Computed values

S substituting for Ru at the coincidence interface of RuAl(110) with Ti(0001), one solute atom per 1.26 nm², matched at 10:18 surface cells, rotated by 5.3°, Ti strained by -2.2% and -4.2% by DFT-r2SCAN (remark: not checked against measurements; an idealized interface, with no sites tried inside the Ti; the conductor would break within itself first) => free surface segregation energy, bulk RuAl substitutional site → RuAl fracture surface (negative when surface-bound) -2.84 eV
Si substituting for Al at the metastable form of the coincidence interface of RuAl(110) with O-terminated α-quartz SiO2(0001), interfacial solute density of one atom per 1.26 nm², 10:6 surface cells in coincidence at 0°, SiO₂ side strained by 1.1% and -1% by DFT-r2SCAN (remark: not checked against measurements; an idealized interface, with no sites tried inside the SiO2; the partner has distorted; the clean interface may be only metastable; may not be fully relaxed; the host has moments that may be an artifact; the interface was relaxed in a higher electronic state; the conductor would break within itself first; the fracture surfaces are metastable; the bare oxygen-rich face may have a lower form) => free surface segregation energy, bulk RuAl substitutional site → RuAl fracture surface (negative when surface-bound) -0.09 eV